First-principles data

We ran r²SCAN on the (100) surface of Na2TeO3 (P21/c) (ending in O over Na2TeO) and found that its surface energy is 0.24 J m-2. We ran r2SCAN+rVV10 on FePtTe4 (P2/m) and found that its density of states at the Fermi energy including spin-orbit interaction is 0.40 per eV per atom. We ran HSE on the (010) surface of ZnMnSiO4 (Cmcm) (ending in half a plane of O over Zn, from the bulk band edges) and found that its IP is 7.62 eV. We ran r2SCAN+rVV10 on a statistically disordered mixed crystal of VxTi1−xTe2 (x = 0.238) (P-3m1) and found that its average vanadium–tellurium nearest-neighbour (NN) separation is 2.75 Å and its average titanium–tellurium nearest-neighbour (NN) separation is 2.76 Å. When the (001) surface of FeAlSi2 (Cmcm) (ending in Si over FeAl) is calculated with r²SCAN, the tensile surface stress τ averaged over in-plane directions is -1.4 N/m. When the (010) surface of perovskite SrHfS3 (Pnma) (ending in SrS over S, from the bulk band edges) is calculated with r²SCAN, the IP is 4.44 eV. We ran HSE on the (100) surface plane of Ba2BrP7 (P21/m) (Ba-terminated, with Br beneath, from the bulk band edges) and found that its EA is 2.02 eV. When V_O-mediated N_O diffusion in titanium dioxide (I41/amd) (anatase, q=+1) is calculated with HSE (remark: The lowest form's or the saddle's largest moves, in the smaller cell and then in HSE06, add up to over 0.8 Å, so HSE06's value is less sure), the migration energy (E_m) parallel to [0 1 0] is 1.80 eV and the highest TS energy among impurity hops is 0.50 eV.